r²SCAN+U+rVV10 predicts that Rb2NaNiCl6 (P-3m1) has a local magnetic moment on Ni of 1.37 μ_B and a local magnetic moment on Cl of -0.05 μ_B.
DFT-r2SCAN gives Li2AgPdF6 (No. 1) a spacing between the uppermost valence band and the next one of like spin of 0.16 eV.
r²SCAN+U gives Ca3Fe7Si6O24 (P1) an average volume per atom of 11 Å3/atom.
DFT-r2SCAN gives La4RhSn8 (Pmm2) an average Bader charge of La of 1.42 e, an average Bader charge of Rh of -1.12 e and an average Bader charge of Sn of -0.57 e.
DFT-r2SCAN predicts that Ca5LaPd6 (No. 65) has a heat of formation of -0.7 eV per atom.
DFT-r2SCAN gives Sr3Ga4Al7 (No. 12) a C46 of 1.1 GPa.
r²SCAN+rVV10 predicts that Pt2CrSe6 (No. 12) has an intraband plasma frequency of 1.96 eV, a v_F,rms of 2.82 ×10⁵ m/s, an interconnect figure of merit ρλ of 38.8 ×10⁻¹⁶ Ω m², a lowest plasma frequency ω_p of 1.58 eV, a highest plasma frequency ω_p in any direction of 2.44 eV and a resistivity–mean free path product along the best axis of 27.5 ×10⁻¹⁶ Ω m².
DFT-r2SCAN gives HfNiRhAl (No. 216) an unscreened Drude plasma energy of 2.13 eV, a smallest eigenvalue of the unscreened plasma frequency tensor of 2.07 eV, an energy of the lowest plasmon mode of 15.97 eV, a solar absorptance of an opaque sample of 48 %, a visible transmittance T_vis at a film thickness of 10 nm of 38 % and a ⟨ε_2^inter⟩ (800–2500 nm) of 46.